{"formula": "BaFe2AmO5", "sg": "P4/mmm", "xc": "r2SCAN+U", "field gradient Vzz (Ba) [×10²¹ V/m²]": 8.51, "field gradient's asymmetry (Ba)": 0.08, "quadrupole coupling size (Ba) [MHz]": 48.6, "highest NQR line (Ba) [MHz]": 24.3, "field gradient Vzz (Fe) [×10²¹ V/m²]": -2.00, "field gradient's asymmetry (Fe)": 0.32}
{"formula": "HoNiP", "sg": "P63/mmc", "xc": "r²SCAN", "field gradient Vzz (Ni) [×10²¹ V/m²]": 5.31, "field gradient's asymmetry (Ni)": 0.00, "quadrupole coupling size (Ni) [MHz]": 20.8, "highest NQR line (Ni) [MHz]": 10.4, "field gradient Vzz (P) [×10²¹ V/m²]": -0.34, "field gradient's asymmetry (P)": 0.00}
{"formula": "BaPtH6", "sg": "R-3m", "xc": "r²SCAN", "field gradient Vzz (Ba) [×10²¹ V/m²]": 3.69, "field gradient's asymmetry (Ba)": 0.00, "quadrupole coupling size (Ba) [MHz]": 21.1, "highest NQR line (Ba) [MHz]": 10.5, "field gradient Vzz (H) [×10²¹ V/m²]": 1.30, "field gradient's asymmetry (H)": 0.14}
{"formula": "CaPbSn2Cl8", "sg": "P-1", "xc": "r2SCAN+rVV10", "field gradient Vzz (Ca) [×10²¹ V/m²]": -1.18, "field gradient's asymmetry (Ca)": 0.92, "quadrupole coupling size (Ca) [MHz]": 1.17, "highest NQR line (Ca) [MHz]": 0.228, "field gradient Vzz (Pb) [×10²¹ V/m²]": 10.6, "field gradient's asymmetry (Pb)": 0.44}